BeBrCl in No. 36 by HSE06+D3 => calculated band gap 6.92 eV
KBaTa₂S₆ in No. 147 by r2SCAN => calculated band gap 0.00 eV